Simulation summary

At the DFT (LDA) level, the (001) surface of lead oxide PbO2 [Pnma] (d_slab = 14.1 Å) (remark: doubtful: it includes the strain energy of another functional's geometry) shows a surface energy γ of 1.51 J m-2.
According to DFT-r2SCAN, a neutral missing P atom (site 2 of 3) in Ga3Al3P5As [P2] (24-atom supercell, referenced to the pure elements) has a formation energy E_f of 4.11 eV.
According to DFT-r2SCAN, a neutral Fe antisite on the Al site in Ti2FeIr2CuAl2 [P-4m2] (32-atom supercell, referenced to the pure elements) has a formation energy E_f of 1.73 eV.
At the DFT-PBEsol level, the (11-20) surface of Nb2AuC [R3m] (4.7 Å film) shows a surface energy γ of 2.45 J m-2.
At the DFT-r2SCAN level, LaMn2BSi2 [P4/mmm] (remark: doubtful: the cells may be in different spin or electronic states, so their differences needn't come from the stated change) shows a density of states within about 0.4 eV of the Fermi energy of 0.417 states/eV per atom, a spin polarization ratio near the Fermi energy of 7.21 % and a largest atomic spin magnetic moment of 1.091 μB.
At the DFT-r2SCAN level, Al on the Tl site in lithium silver thallium chloride Li2AgTlCl6 [R3] (1/4 substitution) shows a calculated energy gap between occupied and unoccupied states of 1.470 eV.
At the r²SCAN+SOC level, Zn substituting for Ga in YRhGa [Pnma] (1 in 8) shows a density of states within about 0.4 eV of the Fermi energy of 0.559 states/eV per atom.
At the DFT-HSE06 level, a neutral H interstitial defect in yttrium palladium arsenide YPdAs2 [C2/m] (32-atom supercell, referenced to the pure elements) (remark: doubtful: it includes the strain energy of another functional's geometry) shows a formation energy E_f of 0.21 eV.
At the DFT-PBEsol level, the (100) surface of iron aluminum boride Fe2AlB2 [P4/mbm] (d_slab = 8.3 Å) shows a density of states within about 0.2 eV of the Fermi energy of 0.644 states/eV per atom, a spin polarization ratio near the Fermi energy of -10.72 % and a largest atomic spin magnetic moment of 1.003 μB.
At the AM05 level, Pd on the Al site in calcium titanate-type MgAl2O4 (1/12 substitution) shows a total magnetic moment per cell of 0.999 μB and a largest atomic spin magnetic moment of 0.559 μB.
At the AM05+U level, the strontium scandium titanium oxide Sr3ScTi2O9 [P-3m1] shows a density of states within about 0.4 eV of the Fermi energy of 0.412 states/eV per atom.
At the r²SCAN+rVV10 level, the (11-20) surface of francium lutetium selenide FrLuSe2 [R-3m] (d_slab = 6.2 Å) shows a surface energy γ of 0.67 J m-2.
At the DFT-HSE06 level, a neutral missing Nb atom in half-Heusler NbIrGe (supercell of 24 atoms) shows a calculated energy gap between occupied and unoccupied states of 0.000 eV.
At the DFT-HSE06 level, the (001) surface of MgAu8Al2 [C2/m] (12.4 Å film) shows a work function Φ of 4.52 eV.
At the DFT-HSE06 level, the magnesium indium nitride Mg6In2N [P4/mmm] shows a density of states within about 0.4 eV of the Fermi energy of 0.269 states/eV per atom.
According to DFT-r2SCAN, the (010) surface of barium silver fluoride BaAgF6 [C2/m] (d_slab = 7.7 Å) has a work function Φ of 7.98 eV.
According to PET-OMAD-S (machine-learned potential), the (010) surface of Sc-Zn-Al compound Sc3Zn4Al2 [C2/m] (d_slab = 4.3 Å) (remark: doubtful: the cells may differ in a second way, such as a distortion that only some of them made, so their differences needn't come from the stated change) has a surface energy γ of 1.40 J m-2.
According to SevenNet-l3i5 (machine-learned potential), the indium gallium arsenide InGa2As3 [C2] has a V/N of 25.7 A^3/atom.
According to optPBE-vdW, a (10-10)-oriented film of Au-Ag compound Au5Ag (film thickness ca. 9 Å, Miller–Bravais indices {11-20} in the hexagonal parent, Ni substitution at the outermost Au positions) has a calculated band gap of 0.00 eV.
At the DFT-PBEsol level, the (100) surface of Fe-Ni compound Fe5Ni7 [C2/m] (d_slab = 5.3 Å) shows a surface energy γ of 2.76 J m-2.
At the TM level, CaC2-III shows a calculated largest energy gap near the Fermi level of 2.361 eV and a calculated energy gap between occupied and unoccupied states of 2.361 eV.
At the MACE-MPA-0 (machine-learned potential) level, NaScAsPO7 [P1] shows a Hill-averaged shear modulus GH of 47.17 GPa, a Young's modulus (Voigt–Reuss–Hill average) of 121.8 GPa, a highest Gamma-point phonon wavenumber of the calculated cell of 1022 cm⁻¹, an enthalpy of mixing ΔH_mix from the C2 end members NaScAs2O7 and NaScP2O7 of -1.158 meV/atom, a Voigt-Reuss-Hill Poisson ratio ν_VRH of 0.291 and a polycrystalline longitudinal sound velocity of 6.911 km/s.
At the MACE-MPA-0 (machine-learned potential) level, Pd2PtNi5 [Cmmm] shows a Hill-averaged shear modulus GH of 79.42 GPa, a Young's modulus (Voigt–Reuss–Hill average) of 209.8 GPa, a highest Gamma-point phonon wavenumber of the calculated cell of 234.1 cm⁻¹, an enthalpy of mixing ΔH_mix from the Cmmm end members Pt3Ni5 and Pd3Ni5 of 3.740 meV/atom, a Voigt-Reuss-Hill Poisson ratio ν_VRH of 0.321 and a polycrystalline longitudinal sound velocity of 5.134 km/s.
At the DFT-HSE06 level, Pb on the In site in Ag-In-Bi compound Ag4InBi [F-43m] (1/4 substitution) shows a calculated energy gap between occupied and unoccupied states of 0.000 eV.
At the DFT-PBEsol level, Ca on the Na site in potassium sodium indium bromide K2NaInBr4 [P2/m] (1/4 substitution) (remark: doubtful) shows a total magnetic moment per cell of 0.495 μB and a largest atomic spin magnetic moment of 0.032 μB.
At the DFT-r2SCAN level, the (100) surface of HfPtPdCu [I-4m2] (5.9 Å film) shows an average nearest-neighbor distance of 2.708 Å, a film thickness (nucleus to nucleus) of 3.994 Å and a minimum distance between any two atoms of 2.670 Å.
According to PET-OMAD-S (machine-learned potential), ZrTaAu8 [Cmmm] has an E_f of -0.18 eV/atom.
At the rSCAN level, W2MoGe2Si4 [Fmm2] shows a V/N of 13.9 A^3/atom.
At the EV93 level, a neutral missing H atom in cesium potassium palladium hydride CsKPdH4 [I-4m2] (supercell of 56 atoms) shows a total magnetic moment per cell of 1.006 μB and a largest atomic spin magnetic moment of 0.344 μB.
At the DFT-HSE06 level, Cs2BaSn2S4 [C2/m] shows a calculated largest energy gap near the Fermi level of 1.382 eV and a calculated energy gap between occupied and unoccupied states of 1.382 eV.
According to DFT-r2SCAN, the Rh-Ni-Ag compound RhNi3Ag2 [P1] (remark: doubtful: the cells may differ in a second way, such as a distortion that only some of them made, so their differences needn't come from the stated change) has a magnetic moment of 0.47 μB per atom.
According to DFT-HSE06, Ge on the Bi site (site 2 of 2) in calcium bismuth hafnium oxide CaBi2HfO6 [R3] (1/6 substitution) has a calculated largest energy gap near the Fermi level of 2.030 eV, a calculated energy gap between occupied and unoccupied states of 1.830 eV, a total magnetic moment per cell of 1 μB and a largest atomic spin magnetic moment of 0.367 μB.